Computed values

Within vdW-DF-C09, Cl replacing C (site 1 of 2) in epsilon-Fe2N-type W2C (1 of 9 replaced) (remark: doubtful: it includes the strain energy of another functional's geometry) is found to have a substitution energy of 5.48 eV.
W substituting for Zr in ZrTi3Si4 (space group Pm) (1 in 4) was studied in LAK (remark: doubtful: it includes the strain energy of another functional's geometry), where its substitution energy equals 1.95 eV.
Within PBEsol, Ge replacing Si (site 2 of 3) in ordered Sn0.25Si0.75C (space group P3m1, no. 156) (1 of 12 replaced) is found to have a substitution energy of 1.14 eV.
Ge substituting for P (4-fold site) in gamma-P3N5 (space group Imm2) (1 in 12) was studied in PBEsol, where its substitution energy equals 3.43 eV.
Within PBEsol+D3(BJ), Sn substituting for Ga in GaAlN2 (space group R3m) (1 in 7) (remark: doubtful: it includes the strain energy of another functional's geometry) is found to have a substitution energy of 2.86 eV.
Within PBEsol, In replacing Cd in chalcopyrite CdSiAs2 (1 of 8 replaced) is found to have a substitution energy of 0.65 eV.
Within PBE, Zn replacing Al (next to 9 Al and 3 Mo) in MoAl5 intermetallic (space group P-1, no. 2) (1 of 30 replaced) is found to have a substitution energy of 0.18 eV.
Within PBE, P replacing C (site 1 of 2) in ordered Si1.5Ge0.5C (space group P21, no. 4) (1 of 8 replaced) is found to have a substitution energy of 0.89 eV.
Within PBEsol+D3(BJ)-ATM, Sb replacing Ge in ordered Sn0.5Ge0.5O2 (space group Cmmm, no. 65) (1 of 4 replaced) is found to have a substitution energy of 1.48 eV.
Cd replacing Sc in Sc2GaN3 (scandium gallium nitride) (space group Cmc21, no. 36) (1 of 12 replaced) was studied in r2SCAN, where its substitution energy equals 6.01 eV.
Within r2SCAN, Li replacing Mg in Mg2Sc intermetallic (space group P63/mmc, no. 194) (1 of 16 replaced) is found to have a substitution energy of 0.22 eV.
Within PET-OMAD-S (machine-learned potential), S substituting for As in CuPt-ordered Ga2PAs (space group R3m) (1 in 7) is found to have a substitution energy of -0.57 eV.
Within r2SCAN, Cd replacing Ga (next to 8 Ga and 4 Ta) in ordered Ta0.5Nb0.5Ga3 (space group P4/mmm, no. 123) (1 of 24 replaced) is found to have a substitution energy of 1.03 eV.
Within MACE-MPA-0 (machine-learned potential), Cl substituting for C (next to 5 Ta) in Ta3NbC4 (space group P-6m2) (1 in 16) is found to have a substitution energy of 2.33 eV.
Within PBEsol, Zn replacing Al in spinel-type AlFe2O4 (1 of 4 replaced) (remark: doubtful) is found to have a substitution energy of 3.49 eV.
Within PBEsol, P substituting for Ge (next to 4 Ge) in SiGe (space group R-3m) (1 in 16) is found to have a substitution energy of 0.34 eV.